{"formula": "amorphous form of InGaZnO4", "case": "O atom (bonded to 2 In, 1 Ga and 1 Zn at 1.96 to 2.37 Å), quenched, defect-free, sample ID 5", "xc": "HSE06 on r2SCAN geometries", "remark": "such values missed their lab check; a learned potential made the glass", "C_Q(¹⁷O) [MHz]": 2.94}